{"formula": "AlBInP4Sc", "sg": "Cm, #8", "xc": "PBE", "calculated band gap [eV]": 0.00}
{"formula": "WC-type VN", "sg": "P-6m2", "case": "(11-20) surface, 5.4 Å film", "xc": "LDA", "DOS near EF (about ±0.2 eV) [states/eV per atom]": 0.744}
{"formula": "GeO4Si", "sg": "Cmmm, #65", "case": "aluminum incorporated on the silicon sublattice (Al_Si), substituted fraction x = 1/4", "xc": "PET-OMat-S (machine-learned potential)", "substitution energy E_sub [eV]": 0.92}
{"formula": "CSi4", "sg": "C2/m", "case": "(010) surface, 3.5 Å film", "xc": "PBEsol", "average nearest-neighbor distance [Å]": 1.922, "film thickness measured between the outermost atomic centers [Å]": 2.763, "shortest interatomic distance d_min [Å]": 1.428}
{"formula": "rock-salt magnesium monosulfide(001) surface", "sg": "Fm-3m, #225", "case": "t_film = 7.8 Å", "xc": "HSE06@PBE", "E_vac − E_VBM [eV]": 6.23}
{"formula": "M'-yttrium orthotantalate(010) surface", "case": "t_film = 10.8 Å", "xc": "PW91", "surface energy γ [J m-2]": 0.68}
{"formula": "Al3InSb4", "sg": "P-43m, #215", "xc": "PBE+D3", "formation energy per atom [eV per atom]": -0.15}
{"formula": "AlGa2InO6", "sg": "R3, #146", "case": "neutral vacant indium site (Va_In), supercell of 40 atoms", "xc": "PBE", "mean outward NN displacement Δr around the defect [Å]": 0.115, "maximum host-atom displacement [Å]": 0.372}
{"formula": "GeSi2N4", "sg": "Imma", "case": "Al substituting for Ge, 1 in 4", "xc": "optB88-vdW", "calculated maximum bandgap in the neighbourhood of the Fermi energy [eV]": 2.103, "calculated energy of the lowest unoccupied state relative to the highest occupied state [eV]": 0.000}
{"formula": "MgSnAs2", "sg": "R3m", "case": "(11-20) surface, 6.5 Å film", "xc": "vdW-DF-cx", "conduction band minimum below the vacuum level [eV]": 5.03}
{"formula": "InN4Sc2Y", "sg": "I4/mmm, #139", "xc": "PBEsol", "remark": "doubtful", "εs": 118.8}
{"formula": "Ge4N8SiSn", "sg": "C2/m, #12", "case": "gallium incorporated on the germanium sublattice (Ga_Ge) (4-fold site), substituted fraction x = 1/8", "xc": "PBEsol", "substitution energy E_sub [eV]": 0.54}